Simulation summary

formula & case & method & remark & solution energy (taking up corundum and H2O and giving off rutile TiO2) [eV per Al] & Δ(E_vac,near − E_vac,far) on doping (faces near to and far from the dopants) [eV] \\
\hline
unsupported 6-cation-layer slab model of the rutile (P42/mnm) TiO2 (110) surface & p(2×1), clean surfaces, 1 Al on Ti sites plus 1 H interstitial per 38 Å², dopants in the top cation layer & r2SCAN+rVV10 & not checked against measurements & -0.223 & -0.87 \\